DFT results

Task: estimate the PET-MAD-S 1.6 (machine-learned potential) result for a neutral C interstitial in C49 HfSi2 (space group Cmcm) (30-atom cell, Hf-rich).
Answer: formation energy 2.17 eV

Task: estimate the r2SCAN+D3(BJ)-ATM result for O_i⁰ in CdO (cadmium monoxide) (space group P4_2/mnm, No. 136) (supercell size: 32 atoms, chemical potential limit: O-rich).
Answer: formation energy 0.89 eV